Compound & Symmetry & Case & Theory & Remark & Formation energy with Fermi level in mid gap [eV] \\
\hline
NH$_{4}$ScAs$_{2}$O$_{7}$ & P2$_{1}$/c, monoclinic & S incorporated on the N sublattice, in equilibrium with the phases into which the crystal would decompose & r²SCAN with HSE06 band edges & The perfect crystal gains by a distortion that a defect or a carrier set off in another calculation, so it is probably unstable at 0 K, and these numbers are for the undistorted form & 2.72 \\